SiO2/Si(001) interface, Si dangling bond (backed by three Si, a model of the Pb1 centre) with Sb in place of the Si (charge 0; 0.3 Å into the Si from the interface; nearest its centre are Sb at 0.0 Å, Si at 2.6 Å and Si at 2.6 Å) in a stack; PBEsol on HSE06 geometries (remark: atoms' shifts narrowly missed their lab check; one small model of the interface); initial-state Si 2p binding-energy shift caused by the defect (mean over 2 atoms 2.6 Å from the defect's centre, the lower in value of 2 sorts there) 0.11 eV; initial-state Si 2p binding-energy shift caused by the defect (one atom 2.6 Å from the defect's centre, the higher in value of 2 sorts there) 0.16 eV; initial-state O 1s binding-energy shift caused by the defect (mean over 2 atoms 3.4 Å from the defect's centre) 0.03 eV; initial-state O 1s binding-energy shift caused by the defect (one atom 3.5 Å from the defect's centre) 0.03 eV; initial-state O 1s binding-energy shift caused by the defect (mean over 2 atoms 3.6 Å from the defect's centre) 0.04 eV; initial-state O 1s binding-energy shift caused by the defect (one atom 3.7 Å from the defect's centre) 0.05 eV